transition-state theory on rev-vdW-DF2//r2SCAN+rVV10 predicts that the reaction O-V(NMe2)3* → O-VH(NMe2)2* + MeN=CH2 (β-hydride elimination; following O-H* + V(NMe2)4 → O-V(NMe2)3* + HNMe2; the grafted V is bonded to one O of the surface) on α-cristobalite SiO2(101) with 4.9 single silanols per nm² (1.63 nm² cell) (remark: not checked against measurements; the products lie above the transition state; the reference surface isn't in its lowest form) has a base-10 logarithm of the rate constant (s⁻¹) at 100 °C, with the start of the path as the reference state of -15.1, a base-10 logarithm of the rate constant (s⁻¹) at 200 °C, with the start of the path as the reference state of -9.2, a base-10 logarithm of the rate constant (s⁻¹) at 300 °C, with the start of the path as the reference state of -5.4 and a base-10 logarithm of the rate constant (s⁻¹) at 400 °C, with the start of the path as the reference state of -2.7.